{"formula": "HfV10O27", "sg": "P1", "xc": "HSE06", "ΔH_f [eV/atom]": -2.44}